Simulation summary

r2SCAN+rVV10 with HSE06 band edges run on cubic AlAs (110) with a cubic NaCl (100) overlayer, lattice match 2 finished: barrier height for holes going from NaCl to AlAs = -3.46 eV, barrier height for electrons going from AlAs to NaCl = 1.24 eV
r2SCAN+rVV10 with HSE06 band edges run on rhombohedral Ca2AsI (0001) with a cubic KCl (100) overlayer, lattice match 2 finished: barrier height for holes going from KCl to Ca2AsI = -2.18 eV, barrier height for electrons going from Ca2AsI to KCl = 2.31 eV
r2SCAN+rVV10 with HSE06 band edges run on R-3m KYS2(0001) on R-3m KHoS2(0001), fit 2 (remark: 4f levels left out) finished: barrier height for holes going from KYS2 to KHoS2 = -0.0736 eV, barrier height for electrons going from KHoS2 to KYS2 = -0.00185 eV
r2SCAN+rVV10 with HSE06 band edges run on cubic AlP (110) with a rhombohedral InF3 (01-12) overlayer finished: barrier height for holes going from InF3 to AlP = -4.75 eV, barrier height for electrons going from AlP to InF3 = -0.578 eV
r2SCAN+rVV10 with HSE06 band edges run on monoclinic V2O5 (001) with a monoclinic PrCuS2 (001) overlayer (remark: 4f levels left out) finished: barrier height for holes going from PrCuS2 to V2O5 = 1.95 eV, barrier height for electrons going from V2O5 to PrCuS2 = 1.18 eV
r2SCAN+rVV10 with HSE06 band edges run on Fm-3m SrCl2(110) on Fd-3m ZnAl2S4(100), fit 2 finished: barrier height for holes going from SrCl2 to ZnAl2S4 = -0.992 eV, barrier height for electrons going from ZnAl2S4 to SrCl2 = 2.24 eV
r2SCAN+rVV10 with HSE06 band edges run on Cmc21 Mg2PN3(100) on C2/c Ta2O5(100) finished: barrier height for holes going from Mg2PN3 to Ta2O5 = 1.84 eV, barrier height for electrons going from Ta2O5 to Mg2PN3 = 2.31 eV
r2SCAN+rVV10 with HSE06 band edges run on tetragonal BaS3 (001) with a trirutile MgSb2O6 (100) overlayer finished: barrier height for holes going from MgSb2O6 to BaS3 = -2.72 eV, barrier height for electrons going from BaS3 to MgSb2O6 = -1.90 eV